crystal	symmetry	theory	result
AsBrCdHg	Pmma	r2SCAN+rVV10	compression modulus 27 GPa
C6H12K2MnN8O16	P-1	r2SCAN+U+rVV10	electron effective mass at 7° from the normal to the bc plane 3.9 m_e; me* at 18° from b 9.1 m_e; electron mass 13° off the c-axis 18 m_e